Computed values

trigonal Sn$_2$Ge$_3$Si$_7$ (P3m1) by r²SCAN => unit-cell parameter a 3.993 angstrom, unit cell dimension c 19.92 angstrom
hexagonal MoSSe (P-6m2), substitutional As on the Se site, 1-in-8 doping, with +2% equibiaxial strain parallel to (0001) by rev-vdW-DF2 => unit-cell parameter a 3.275 angstrom, unit cell dimension c 12.44 angstrom, average distance from the impurity site to the 3 nearest atoms 2.526 angstrom, lattice volume change on a per-atom basis -1.294 %
tetragonal WGeSi (I4mm), substitutional Ga on the Si site, 1/9 substitution by GGA-PBE => unit-cell parameter a 3.291 angstrom, unit cell dimension c 8.116 angstrom, average distance from the impurity site to the 10 nearest atoms 2.715 angstrom, lattice volume change on a per-atom basis 0.630 %
monoclinic BiSbSTe$_2$ (Cm) by GGA-PBEsol => unit-cell parameter a 19.66 angstrom, unit-cell edge length b 4.187 angstrom, unit cell dimension c 7.267 angstrom, density 6.919 g cm⁻³, average distance from each atom to its closest neighbor 2.912 angstrom, interaxial angle β in the conventional cell 97.31 deg
monoclinic ZrSnSSe$_3$ (Cm), substitutional Ta on the Zr site (site 2 of 2), 1/6 substitution by PBE+D3(BJ) => unit-cell parameter a 13.73 angstrom, unit-cell edge length b 3.731 angstrom, unit cell dimension c 13.08 angstrom, average distance from the impurity site to the 6 nearest atoms 2.560 angstrom, lattice volume change on a per-atom basis -1.184 %
tetragonal SrNbRu$_2$Si$_2$ (P4mm) by GGA-PBE => unit-cell parameter a 4.091 angstrom, unit cell dimension c 7.197 angstrom
tetragonal In$_2$PAs (P-4m2) by GGA-PBEsol => unit-cell parameter a 4.234 angstrom, unit cell dimension c 5.973 angstrom
monoclinic Ga$_2$AlN$_3$ (Cm) by GGA-PBEsol => unit-cell parameter a 16.40 angstrom, unit-cell edge length b 3.158 angstrom, unit cell dimension c 5.126 angstrom